* GaAl3As4 in P-43m, O on As's site: hybrid DFT (HSE06) (remark: further charges may be stable) transition level above valence band (+1/-1) 1.36 eV, transition level below conduction band (+1/-1) 0.54 eV
* AgMg2InTe4 in I-42m, Al on Mg's site: hybrid DFT (HSE06) (remark: further charges may be stable) transition level above valence band (+1/0) 2.03 eV, transition level below conduction band (+1/0) 0.03 eV